Calculated properties

* ordered Hf$_{0.5}$Zr$_{0.5}$VS$_4$ (P2/m), non-spin-polarized: LDA (VWN) (remark: doubtful) electronic DOS in a window of about ±0.4 eV centered on the Fermi energy 0.580 states/eV per atom
* NbMoN2 (P3m1): LAK electronic DOS in a window of about ±0.2 eV centered on the Fermi energy 0.568 states/eV per atom, mean Fermi speed 3.295 10⁵ m/s
* Ge$_5$Si$_7$ (Cm), biaxially strained by -1% in the (001) plane: DFT (PBEsol) directionally averaged hole effective mass (harmonic mean) 0.165 m_0
* ScInGaN$_3$ (scandium indium gallium nitride) (Imm2): DFT (PBEsol) directionally averaged hole effective mass (harmonic mean) 0.815 m_0, polycrystalline shear modulus in the Voigt-Reuss-Hill approximation 54.24 GPa, Hill-averaged Young's modulus 145.5 GPa, polycrystalline Poisson's ratio ν (Hill average) 0.341, v$_L$ (polycrystal) 6.388 km/s